Simulation summary

At the RPBE at r2SCAN's lattice level, B on Si's site next to Ga on Si's site in alpha-quartz SiO2 (space group P3221) (charge -1, C1 symmetry) shows an average distance between the defect B atom and 3 neighboring O atoms of 1.468 angstrom.
According to RPBE at r2SCAN's lattice, sodium incorporated on the magnesium sublattice adjacent to boron incorporated on the magnesium sublattice in magnesium monoxide (MgO) (space group Fm-3m) (charge 0, Cs symmetry) has an average distance between the defect B atom and 3 neighboring O atoms of 1.418 angstrom and an average distance between the defect Na atom and 3 neighboring O atoms of 2.161 angstrom.